Simulation summary

Crystal & Space group & System & Theory & Remark & Result \\
\hline
CuGaC4N4 & P-43m & - & DFT (r2SCAN) & - & ε(0) 3.3 \\
K3NaMoWO8 & P3m1 & +1% uniaxial strain along [11-20], other dimensions held & DFT-PBEsol & doubtful: the cells may differ in a second way, such as a distortion that only some of them made, so their differences needn't come from the stated change; without LO-TO splitting & highest Γ-point phonon frequency 939 cm^-1 \\
AuGaS$_2$ & Cc & - & DFT-PBEsol & - & ε(0) 11.1 \\
Pt2Fe7 & P-31m & - & DFT (r2SCAN) & - & magnetic moment 2.34 Bohr magnetons per atom \\
SrCa$_2$O$_3$ & P$\bar{3}$m1 & under 12 GPa pressure & DSH & - & calculated min. direct gap 6.862 eV \\
ordered In$_{0.75}$Al$_{0.25}$P & Pm & - & PET-MAD-S 1.6 (machine-learned potential) & - & volume 24.3 Å^3/atom \\
HfGeO$_4$ & C2/m & - & DFT-PBEsol & - & calculated min. direct gap 3.726 eV \\
MgIrGa & I4mm & +2% biaxial strain in the (001) plane & DFT (r2SCAN) & without LO-TO splitting & highest Γ-point phonon frequency 327 cm^-1 \\